DFT-PBEsol run on cubic BAs (space group F-43m), P substituting for As, 1 in 27 finished: substitution energy = -0.73 eV
DFT-PBE run on rock-salt TiN (space group Fm-3m), F substituting for N, 1 in 16 (remark: doubtful: it includes the strain energy of another functional's geometry) finished: substitution energy = -0.36 eV
RPBE+D3 run on ordered Ga₀.₅Al₁.₅O₃ (space group R3, #146), Zn substituting for Al (site 1 of 3), on 1 of 12 sublattice sites (remark: doubtful: it includes the strain energy of another functional's geometry) finished: substitution energy = 5.61 eV
DFT (LDA) run on HfZrS4 (space group P2/m), Bi substituting for Hf, 1 in 4 (remark: doubtful: it includes the strain energy of another functional's geometry) finished: substitution energy = 4.98 eV
DFT-r2SCAN run on Si₇C (space group P1̄, #2), B substituting for C, on 1 of 4 sublattice sites finished: substitution energy = -0.67 eV
DFT-PBE run on HfZr₂TiO₈ (space group Pm, #6), Bi substituting for Ti, on 1 of 4 sublattice sites finished: substitution energy = 6.33 eV
DFT-PBEsol run on Ge₅Si (space group P3m1, #156), Al substituting for Si, on 1 of 4 sublattice sites (remark: doubtful: it includes the strain energy of another functional's geometry) finished: substitution energy = 0.30 eV
PBE+D3(BJ) run on Sn₃ZnO₄ (space group Pmm2, #25), Cl substituting for O (next to 2 Zn), on 1 of 16 sublattice sites finished: substitution energy = 1.76 eV